We ran RPBE on diffusion of the pair of substitutional Si and a vacancy on Al sites in bulk CsCl-type IrAl (remark: not checked against measurements) and found that its migration barrier is 2.32 eV. When vacancy-mediated migration of rhodium in hexagonal HfB<sub>2</sub> [No. 191] (replacing hafnium, with a hafnium-site vacancy as its partner) is calculated with PBEsol on r2SCAN geometries (remark: not checked against measurements; activation energies built on it missed their lab check), the migration barrier (within the (001) plane) is 5.17 eV, the upper bound on the migration barrier (in all three dimensions) is 8.70 eV and the top of the highest hop in which the guest moves (above the lowest guest-vacancy pair) is 2.60 eV. When migration of the chromium interstitial in hexagonal NbSi<sub>2</sub> [No. 180] is calculated with optB86b-vdW on r2SCAN geometries (remark: not checked against measurements), the migration barrier (along [001]) is 1.64 eV, the migration barrier (in all three dimensions) is 1.84 eV and the solution energy at the highest saddle (against bulk Cr) is 4.27 eV. We ran optB86b-vdW on r2SCAN geometries on vacancy-mediated migration of antimony in cubic OsAl [No. 221] (replacing aluminum, with an aluminum-site vacancy as its partner) (remark: not checked against measurements; an upper bound; activation energies built on it missed their lab check) and found that its migration barrier (in all three dimensions) is 3.73 eV and its top of the highest hop in which the guest moves (above the lowest guest-vacancy pair) is 3.49 eV. We ran r²SCAN on migration of the silver interstitial in zinc-blende BN (path: the lowest for long-range travel, charge +1) (remark: not checked against measurements) and found that its migration barrier is 1.72 eV, its migration volume (positive if pressure raises the barrier) is 2.3 Å³, its slope of the migration barrier with tensile biaxial strain in the (001) plane (minimum over orientations) is -116 meV/%, its slope of the migration barrier with tensile biaxial strain in the (001) plane (maximum over orientations) is -60 meV/%, its slope of the migration barrier with tensile strain under uniaxial stress along [110] (minimum over orientations) is -325 meV/% and its slope of the migration barrier with tensile strain under uniaxial stress along [110] (maximum over orientations) is 265 meV/%. We ran optB86b-vdW on r2SCAN geometries on vacancy-mediated migration of cadmium in cubic HfC [No. 225] (replacing carbon, with a carbon-site vacancy as its partner) (remark: not checked against measurements; activation energies built on it missed their lab check) and found that its migration barrier (in all three dimensions) is 3.79 eV and its top of the highest hop in which the guest moves (above the lowest guest-vacancy pair) is 2.45 eV. We ran optB86b-vdW on r2SCAN geometries on migration of the germanium interstitial in cubic TiC [No. 225] (remark: not checked against measurements) and found that its migration barrier (in all three dimensions) is 3.83 eV, its solution energy at the highest saddle (against bulk Ge) is 9.88 eV, its energy of the true interstitial above the lowest form, where it takes a host atom's site is 1.79 eV and its migration barrier as a true interstitial, never resting on a host atom's site is 2.04 eV. We ran r²SCAN on vacancy-mediated migration of sodium in cubic RuTi [No. 221] (replacing titanium, with a titanium-site vacancy as its partner) (remark: not checked against measurements; an upper bound; activation energies built on it missed their lab check) and found that its migration barrier (in all three dimensions) is 2.53 eV and its top of the highest hop in which the guest moves (above the lowest guest-vacancy pair) is 1.33 eV. When Mo migration by the vacancy mechanism in Ni2Al3 [P-3m1] (on Al's site, paired with a vacancy of Al) is calculated with PBEsol on r2SCAN geometries (remark: not checked against measurements; a lower resting form in this method isn't counted; activation energies built on it missed their lab check), the migration barrier (within the (001) plane) is 0.92 eV, the upper bound on the migration barrier (in all three dimensions) is 1.23 eV and the top of the highest hop in which the guest moves (above the lowest guest-vacancy pair) is 1.01 eV. We ran r²SCAN on vacancy-assisted diffusion of substitutional carbon on nitrogen sites in theta-TaN [No. 187] (path: the lowest for long-range travel within one plane) (remark: not checked against measurements) and found that its migration barrier is 4.67 eV. We ran RPBE on r2SCAN geometries on vacancy-mediated migration of bismuth in cubic NiAl [No. 221] (replacing aluminum, with an aluminum-site vacancy as its partner) (remark: not checked against measurements; an upper bound; activation energies built on it missed their lab check) and found that its migration barrier (in all three dimensions) is 2.19 eV and its top of the highest hop in which the guest moves (above the lowest guest-vacancy pair) is 0.99 eV. When diffusion of the interstitial B along the (114)[1-10] symmetric tilt grain boundary in C11b WSi2 is calculated with r²SCAN (remark: not checked against measurements), the migration barrier (along [1-10]) is 1.74 eV, the migration barrier (along [22-1]) is 1.74 eV, the migration barrier in the easiest direction minus the bulk's is 0.02 eV and the migration barrier in the easiest direction minus the bulk's, plus the segregation energy is -1.82 eV. When diffusion of the pair of substitutional Cu and a vacancy on Si sites in bulk MnP-type NiSi is calculated with r²SCAN (remark: not checked against measurements), the migration barrier is 1.12 eV. We ran GGA-PBEsol on migration of the zinc interstitial in cubic GaP (path: the lowest for long-range travel, charge 0) (remark: not checked against measurements) and found that its migration barrier is 1.00 eV. We ran r²SCAN on vacancy-mediated migration of cobalt in orthorhombic ZrSi<sub>2</sub> [No. 63] (replacing Si, paired with a vacancy on the Si sublattice, axis lengths c < a < b) (remark: not checked against measurements; activation energies built on it missed their lab check) and found that its migration barrier (along [001]) is 2.01 eV, its upper bound on the migration barrier (within the (010) plane) is 2.29 eV, its upper bound on the migration barrier (in all three dimensions) is 2.47 eV and its top of the highest hop in which the guest moves (above the lowest guest-vacancy pair) is 2.01 eV. We ran RPBE on r2SCAN geometries on vacancy-mediated migration of sodium in cubic TaC [No. 225] (replacing tantalum, with a tantalum-site vacancy as its partner) (remark: not checked against measurements; activation energies built on it missed their lab check) and found that its migration barrier (in all three dimensions) is 5.14 eV and its top of the highest hop in which the guest moves (above the lowest guest-vacancy pair) is 3.00 eV.